First-principles data

monoclinic NiPdPtFe in P2/m, monoclinic, uniaxially strained by +4.5% along [100], zero transverse strain / PBE / density of states within about 0.2 eV of the Fermi level 1.163 states/eV per atom / mean Fermi velocity 2.794 10⁵ m/s / spin polarisation near the Fermi level -67.51 % / largest spin moment on one atom 3.213 μB / energy relative to the unstrained cell 25.43 meV/atom / uniaxial stress, positive in tension 12.14 GPa